Computed values

1. a-HfO₂ slab with 6.7 surface OH per nm², reaction C8H17S* + H* → OctSH at a full inhibitor layer of 1-octanethiol (bound by OctSH + OH* → C8H17S* + H2O; 4.2 per nm²), simulation cell cross-section 1.19 nm²: rev-vdW-DF2//r2SCAN+rVV10 (remark: r2SCAN+rVV10 missed its lab check on layers' densities and losses; one patch of a glass that a learned potential made) energy barrier 0.58 eV, reaction energy to the adsorbed products -0.29 eV, ΔEr (gaseous product desorbed) 1.11 eV, E_des of the gaseous product 1.41 eV
2. TiN(111), with a full layer of O in the places of the next N, and H on one O in three, reaction O-H* + HfCl4 → O-HfCl3* + HCl at a full inhibitor layer of 3-hexyne (bound by hexyne + H* → C6H11*; 3.1 per nm²), less one molecule per cell,, 1.62 nm² cell, gas at 10 Pa: transition-state theory on r2SCAN+rVV10 (remark: not checked against measurements; with estimated vibrations) EA (Arrhenius) for volatile product desorption at 250 °C 0.34 eV, log10 of the product desorption prefactor in s⁻¹ (250 °C) 14.4, 250 °C desorption rate constant of the gaseous product, as log10(k/s⁻¹) 11.1